{"formula": "amorphous SiO2 with 4.1 OH per nm²", "case": "reaction O-H* + Mo(NtBu)2(NMe2)2 → O-Mo(NtBu)2(NMe2)* + HNMe2 (Mo(NtBu)2(NMe2)2 = bis(tert-butylimido)bis(dimethylamido)molybdenum) at a full inhibitor layer of (dimethylamino)trimethylsilane (bound by SiMe3(NMe2) + H* → SiC3H9* + C2H7N; 2.8 per nm²), less one molecule per cell,, 1.45 nm² cell, gas at 10 Pa", "xc": "transition-state theory on ωB97M-V//r2SCAN+rVV10", "remark": "not checked against measurements; one patch of a glass that a learned potential made; the slab has a lower form; with estimated vibrations", "Arrhenius activation energy of the reaction from the adsorbed state (250 °C) [eV]": 0.11, "log10 of the rate constant of the reaction from the adsorbed state in s⁻¹ (250 °C)": 10.2, "log10 of the reverse rate constant in s⁻¹ (250 °C)": 8.0, "log10 of the reaction probability per collision (250 °C)": -2.3}